First-principles data

Q: What does DD-PBE0 give for O vacancy in amorphous In–Ga–Zn–O with a cation ratio In:Ga:Zn of 4:1:1 (E_F at CBM, ½O₂ as reference state, 174-atom structure no. 2) (remark: a learned potential made the glass; not checked against measurements; corrected for the glass's own relaxation)?
A: The site-minimum formation energy, charge +2 is 2.45 eV.

Q: What does HSE06 (relaxed in HSE06) give for H interstitial in 2:1:3 (In:Ga:Zn) amorphous In-Ga-Zn oxide (average over samples, Fermi energy at the conduction band bottom, with respect to ½H₂) (remark: a learned potential made the glass; not checked against measurements)?
A: The site-minimum formation energy, charge +1 is -1.24 eV and the ΔE_f(q = -1) at the lowest-energy site, with q = -1 limited to the hydride is 0.67 eV.

Task: estimate the HSE06 (relaxed in HSE06) result for O vacancy in amorphous In–Ga–Zn–O with a cation ratio In:Ga:Zn of 2:1:1 (E_F at CBM, ½O₂ as reference state, 171-atom structure no. 5) (remark: a learned potential made the glass; not checked against measurements).
Answer: site-minimum formation energy, charge 0 1.78 eV

Q: What does HSE06 give for H interstitial in 1:3:2 (In:Ga:Zn) amorphous In-Ga-Zn oxide (E_F at CBM, ½H₂ as reference state, 168-atom structure no. 3) (remark: a learned potential made the glass; not checked against measurements)?
A: The site-minimum formation energy, charge +1 is -1.03 eV, the ΔE_f(q = -1) at the lowest-energy site, with q = -1 limited to the hydride is 0.69 eV and the most-stable-site formation energy (charge -1, OH plus two adjacent trapped electrons) is 0.09 eV.

Q: What does DD-PBE0 give for H interstitial in amorphous In-Ga-O (In:Ga = 3:1) (E_F at CBM, ½H₂ as reference state, 180-atom structure no. 6) (remark: a learned potential made the glass; not checked against measurements)?
A: The site-minimum formation energy, charge +1 is -0.68 eV and the ΔE_f(q = -1) at the lowest-energy site, with q = -1 limited to the hydride is 0.61 eV.

Task: estimate the DD-PBE0 result for H interstitial in 1:4:1 (In:Ga:Zn) amorphous In-Ga-Zn oxide (E_F at CBM, ½H₂ as reference state, 174-atom structure no. 7) (remark: a learned potential made the glass; not checked against measurements).
Answer: site-minimum formation energy, charge +1 -0.23 eV and ΔE_f(q = -1) at the lowest-energy site, with q = -1 limited to the hydride -0.44 eV

Q: What does DD-PBE0 give for O-site vacancy in 2:1 In:Ga amorphous oxide (cation atomic ratio) (E_F at CBM, ½O₂ as reference state, 180-atom structure no. 3) (remark: a learned potential made the glass; not checked against measurements)?
A: The site-minimum formation energy, charge +2 is 1.78 eV and the site-minimum formation energy, charge 0 is 1.87 eV.

Q: What does HSE06 give for oxygen vacancy in amorphous InGaZnO₄ (cooling rate 3 K/ps) (E_F at CBM, ½O₂ as reference state, 168-atom structure no. 6) (remark: a learned potential made the glass; not checked against measurements)?
A: The site-minimum formation energy, charge +2 is 2.14 eV and the site-minimum formation energy, charge 0 is 2.71 eV.

Q: What does HSE06 give for an O vacancy in amorphous In-Ga-Zn oxide (In:Ga:Zn = 1:1:4) (156-atom sample no. 5, Fermi level at the conduction band minimum, against ½O2) (remark: a learned potential made the glass; not checked against measurements; corrected for the glass's own relaxation)?
A: The site-minimum formation energy, charge +2 is 2.27 eV.

Q: What does DD-PBE0 give for O-site vacancy in 5:1 In:Zn amorphous oxide (cation atomic ratio) (average over samples, Fermi energy at the conduction band bottom, with respect to ½O₂) (remark: a learned potential made the glass; not checked against measurements)?
A: The site-minimum formation energy, charge +2 is 1.58 eV and the site-minimum formation energy, charge 0 is 2.26 eV.

Q: What does HISS give for H interstitial in 5:1:6 (In:Ga:Zn) amorphous In-Ga-Zn oxide (E_F at CBM, ½H₂ as reference state, 162-atom structure no. 2) (remark: a learned potential made the glass; not checked against measurements)?
A: The site-minimum formation energy, charge +1 is -0.76 eV and the ΔE_f(q = -1) at the lowest-energy site, with q = -1 limited to the hydride is 0.34 eV.

Task: estimate the HSE06 result for interstitial H in amorphous In-Zn oxide (In:Zn = 1:1) (162-atom sample no. 4, Fermi level at the conduction band minimum, against ½H2) (remark: a learned potential made the glass; not checked against measurements; includes a lasting rearrangement of the glass).
Answer: most-stable-site formation energy (charge -1, OH plus two adjacent trapped electrons) -0.09 eV

Task: estimate the r²SCAN result for oxygen vacancy point defect in non-crystalline In₂O₃ (E_F at CBM, ½O₂ as reference state, 180-atom structure no. 3) (remark: a learned potential made the glass; not checked against measurements).
Answer: site-minimum formation energy, charge +2 1.09 eV and site-minimum formation energy, charge 0 2.39 eV

Task: estimate the HSE06 (relaxed in HSE06) result for H_i in a-Ga₂O₃ (E_F at CBM, ½H₂ as reference state, 180-atom structure no. 5) (remark: a learned potential made the glass; not checked against measurements).
Answer: site-minimum formation energy, charge +1 -0.18 eV and ΔE_f(q = -1) at the lowest-energy site, with q = -1 limited to the hydride -0.05 eV

Task: estimate the HSE06 result for O-site vacancy in 2:1 Ga:Zn amorphous oxide (cation atomic ratio) (E_F at CBM, ½O₂ as reference state, 168-atom structure no. 4) (remark: a learned potential made the glass; not checked against measurements).
Answer: site-minimum formation energy, charge +2 3.54 eV and site-minimum formation energy, charge 0 2.85 eV

Q: What does HSE06 give for O-site vacancy in 1:5 Ga:Zn amorphous oxide (cation atomic ratio) (E_F at CBM, ½O₂ as reference state, 150-atom structure no. 7) (remark: a learned potential made the glass; not checked against measurements; corrected for the glass's own relaxation)?
A: The site-minimum formation energy, charge +2 is 2.47 eV.

Task: estimate the r²SCAN result for H interstitial in amorphous In-Ga-O (In:Ga = 1:5) (E_F at CBM, ½H₂ as reference state, 180-atom structure no. 2) (remark: a learned potential made the glass; not checked against measurements).
Answer: site-minimum formation energy, charge +1 -0.70 eV and ΔE_f(q = -1) at the lowest-energy site, with q = -1 limited to the hydride 0.50 eV

Q: What does DD-PBE0 give for H interstitial in amorphous In-Ga-O (In:Ga = 1:1) (E_F at CBM, ½H₂ as reference state, 180-atom structure no. 1) (remark: a learned potential made the glass; not checked against measurements; includes a lasting rearrangement of the glass)?
A: The most-stable-site formation energy (charge -1, OH plus two adjacent trapped electrons) is -0.07 eV.

Q: What does HSE06 give for H interstitial in 2:1:2 (In:Ga:Zn) amorphous In-Ga-Zn oxide (E_F at CBM, ½H₂ as reference state, 161-atom structure no. 1) (remark: a learned potential made the glass; not checked against measurements; the trap may ionise in a larger cell; includes a lasting rearrangement of the glass)?
A: The most-stable-site formation energy (charge -1, OH plus two adjacent trapped electrons) is 0.33 eV.

Q: What does DD-PBE0 give for an O vacancy in amorphous In-Zn oxide (In:Zn = 1:3) (153-atom sample no. 3, Fermi level at the conduction band minimum, against ½O2) (remark: a learned potential made the glass; not checked against measurements)?
A: The site-minimum formation energy, charge +2 is 2.27 eV and the site-minimum formation energy, charge 0 is 2.59 eV.

Q: What does HSE06 (relaxed in HSE06) give for H interstitial in 3:1:2 (In:Ga:Zn) amorphous In-Ga-Zn oxide (E_F at CBM, ½H₂ as reference state, 168-atom structure no. 5) (remark: a learned potential made the glass; not checked against measurements)?
A: The site-minimum formation energy, charge +1 is -1.11 eV, the ΔE_f(q = -1) at the lowest-energy site, with q = -1 limited to the hydride is 0.93 eV and the most-stable-site formation energy (charge -1, OH plus two adjacent trapped electrons) is 0.45 eV.

Q: What does HSE06 (relaxed in HSE06) give for H interstitial in 3:1:1 (In:Ga:Zn) amorphous In-Ga-Zn oxide (E_F at CBM, ½H₂ as reference state, 168-atom structure no. 2) (remark: a learned potential made the glass; not checked against measurements)?
A: The site-minimum formation energy, charge +1 is -1.30 eV, the ΔE_f(q = -1) at the lowest-energy site, with q = -1 limited to the hydride is 0.97 eV and the most-stable-site formation energy (charge -1, OH plus two adjacent trapped electrons) is 0.33 eV.

Task: estimate the HISS result for H interstitial in amorphous Ga-Zn-O (Ga:Zn = 1:1) (E_F at CBM, ½H₂ as reference state, 162-atom structure no. 1) (remark: a learned potential made the glass; not checked against measurements; includes a lasting rearrangement of the glass).
Answer: most-stable-site formation energy (charge -1, OH plus two adjacent trapped electrons) -0.15 eV

Q: What does HISS give for H interstitial in amorphous In-Zn-O (In:Zn = 2:1) (E_F at CBM, ½H₂ as reference state, 168-atom structure no. 2) (remark: a learned potential made the glass; not checked against measurements; includes a lasting rearrangement of the glass)?
A: The most-stable-site formation energy (charge -1, OH plus two adjacent trapped electrons) is -0.43 eV.

Task: estimate the r²SCAN result for interstitial H in amorphous In-Ga-Zn oxide (In:Ga:Zn = 2:2:1) (mean over samples, Fermi level at the conduction band minimum, against ½H2) (remark: a learned potential made the glass; not checked against measurements).
Answer: site-minimum formation energy, charge +1 -1.25 eV and ΔE_f(q = -1) at the lowest-energy site, with q = -1 limited to the hydride 0.72 eV

Q: What does HISS give for H interstitial in 10:1:1 (In:Ga:Zn) amorphous In-Ga-Zn oxide (E_F at CBM, ½H₂ as reference state, 177-atom structure no. 1) (remark: a learned potential made the glass; not checked against measurements)?
A: The site-minimum formation energy, charge +1 is -1.60 eV and the ΔE_f(q = -1) at the lowest-energy site, with q = -1 limited to the hydride is 0.50 eV.

Q: What does HSE06 give for H interstitial in amorphous In-Zn-O (In:Zn = 1:2) (E_F at CBM, ½H₂ as reference state, 156-atom structure no. 3) (remark: a learned potential made the glass; not checked against measurements; includes a lasting rearrangement of the glass)?
A: The most-stable-site formation energy (charge -1, OH plus two adjacent trapped electrons) is -0.11 eV.

Task: estimate the r²SCAN result for an O vacancy in amorphous Ga-Zn oxide (Ga:Zn = 5:1) (174-atom sample no. 5, Fermi level at the conduction band minimum, against ½O2) (remark: a learned potential made the glass; not checked against measurements).
Answer: site-minimum formation energy, charge +2 3.12 eV and site-minimum formation energy, charge 0 2.71 eV

Task: estimate the r²SCAN result for H interstitial in 3:2:1 (In:Ga:Zn) amorphous In-Ga-Zn oxide (E_F at CBM, ½H₂ as reference state, 174-atom structure no. 5) (remark: a learned potential made the glass; not checked against measurements).
Answer: site-minimum formation energy, charge +1 -0.98 eV and ΔE_f(q = -1) at the lowest-energy site, with q = -1 limited to the hydride 1.20 eV

Task: estimate the HSE06 (relaxed in HSE06) result for H interstitial in amorphous In-Sn-O (In:Sn = 9:1) (E_F at CBM, ½H₂ as reference state, 153-atom structure no. 5) (remark: a learned potential made the glass; not checked against measurements).
Answer: site-minimum formation energy, charge +1 -1.40 eV, ΔE_f(q = -1) at the lowest-energy site, with q = -1 limited to the hydride 1.57 eV and most-stable-site formation energy (charge -1, OH plus two adjacent trapped electrons) 0.95 eV

Q: What does r²SCAN give for O-site vacancy in 1:5 In:Zn amorphous oxide (cation atomic ratio) (average over samples, Fermi energy at the conduction band bottom, with respect to ½O₂) (remark: a learned potential made the glass; not checked against measurements)?
A: The site-minimum formation energy, charge +2 is 1.62 eV and the site-minimum formation energy, charge 0 is 2.73 eV.

Task: estimate the HSE06 result for O vacancy in amorphous In–Ga–Zn–O with a cation ratio In:Ga:Zn of 1:3:6 (E_F at CBM, ½O₂ as reference state, 154-atom structure no. 4) (remark: a learned potential made the glass; not checked against measurements).
Answer: site-minimum formation energy, charge 0 2.59 eV